According to G0W0@r2SCAN, Bi12SnO20 (space group I23) (start: r²SCAN) has a least direct gap by G0W0 from r2SCAN of 4.30 eV and an excess of the least direct gap over the band gap by G0W0 from r2SCAN of 0.39 eV.
According to r2SCAN+U+rVV10, Mg4NiO4(OH)2 (space group R-3m) (remark: the magnetic order is undecided) has a net magnetic moment of 0.15 μB per atom.
According to r2SCAN+U, scaled to measurement, Mg2SnF6 (space group C2/c) has an energy of Mn²⁺'s emission from r2SCAN+U of 2.09 eV.
According to an optimally tuned hybrid (PBE-based), CsNa2AuS2 (space group Pnnm) has a tuned share of exact exchange at short range of 35.8 % and a spread of the Wannier function that it's tuned on of 3.01 Å².
At the r2SCAN+rVV10 level, La3B2N4 (space group Immm) shows a net magnetic moment of 0.00 μB per atom.
At the DFT (r2SCAN) level, Ca2AlNbO6 (space group P21/c) shows a net magnetic moment of 0.00 μB per atom.
At the DFT (r2SCAN) level, NiSnP (space group P21/c) shows a formation energy of -0.29 eV per atom.
At the DFT (r2SCAN) level, TiPt5Si (space group P4/mmm) shows a density of 16.40 g/cm³, an energy above competing phases of -29 meV/atom, a cohesive energy of 6.29 eV/atom and a states at Fermi level of 0.20 per eV per atom.
At the DFT (r2SCAN) level, a CsCl-type ScCu(110) slab shows an adsorption energy of H by r2SCAN of -0.839 eV.
At the DFT (r2SCAN) level, MnNi4Ga3 (space group R-3m) shows a density of 8.64 g/cm³, an energy above competing phases of 26 meV/atom, a cohesive energy of 4.17 eV/atom and a states at Fermi level of 0.44 per eV per atom.
At the DFT (r2SCAN) level, Fe64PtSi63 (space group Pm-3m) (remark: the magnetic order is undecided) shows a largest atomic moment of 0.68 μB, a magnetisation of 0.00 T, a size of the spin polarisation at Fermi level of 7 % and a lead of parallel spins over the best other order of -8.9 meV per magnetic atom.
According to hybrid DFT (HSE06), Sn4TeS3 (space group Pm) has a theoretical band gap of 0.72 eV.
According to hybrid DFT (HSE06), AgPSe (space group Pnma) has a theoretical band gap of 0.00 eV.
According to a search for surface states (r2SCAN), Sn2Ge2O7 (space group P-1) has a theoretical reach of empty surface states into the gap of 0.49 eV, a theoretical reach of filled surface states into the gap of 0.00 eV and a theoretical part of the gap that surface states fill of 0.49 eV.
According to DFT (r2SCAN), RbCuTe3 (space group P21/c) has a density of 4.95 g/cm³, an energy above competing phases of 85 meV/atom and a cohesive energy of 2.69 eV/atom.
According to r2SCAN+rVV10, In2SnBr6 (space group P-1) has a net magnetic moment of 0.00 μB per atom.
At the DFT (r2SCAN) level, a LaZnGa(10-13) slab (space group P63/mmc) shows a surface energy of 1.03 J/m².
According to the study of doping limits (r2SCAN+rVV10, against HSE06's band edges), Sr2SeS (space group R-3m) has a n-type doping limit below the conduction-band bottom of -1.45 eV and a p-type doping limit above the valence-band top of -0.46 eV.
At the DFT (r2SCAN) level, Ta5Ge3 (space group I4/mcm) shows a shear modulus of 119 GPa and a Young's modulus of 302 GPa.
At the hybrid DFT (HSE06) level, Ba3BiP (space group P21/c) shows a theoretical least direct gap of 1.17 eV and a theoretical band gap with spin-orbit coupling of 0.84 eV.
According to DFT (r2SCAN), Mn3FeAl4 (space group P4/mmm) has a bulk modulus of 107 GPa.
At the RPBE level, Ru4ZnP2 (space group P4/mmm) (remark: on (001)) shows a potential of zero charge in RPBE of -0.02 V and a double layer's capacitance in RPBE of 15.1 μF/cm².
According to an optimally tuned hybrid with spin-orbit coupling, Zn16Si8O31S (space group P1) has a theoretical band gap of 5.09 eV.
At the DFT (r2SCAN) level, ScZr (space group P-6m2) shows a density of 4.72 g/cm³, an energy above competing phases of 37 meV/atom, a cohesive energy of 4.83 eV/atom and a states at Fermi level of 1.26 per eV per atom.